First-principles data

Formula & System & Functional & Remark & C_Q(¹⁷O) [MHz] & Asymmetry ηQ of the quadrupole coupling tensor \\
\hline
amorphous In-Ga-Zn oxide (In:Ga:Zn = 2:3:1) & O atom (bonded to 2 In and 2 Ga; 3.81 Å from the defect) at interstitial H (charge -1; as a hydroxyl; nearest metals Ga at 2.3 Å, Ga at 2.3 Å, Ga at 2.7 Å, In at 2.8 Å and In at 2.9 Å) & r2SCAN meta-GGA & such values missed their lab check; a learned potential made the glass; metals trap two of the electrons, and in HSE06 such forms are almost never as stable as charge +1 & 3.49 & 0.53 \\